Calculated properties

NaLiTe (No. 187) by HSE06 → calculated least direct gap 2.88 eV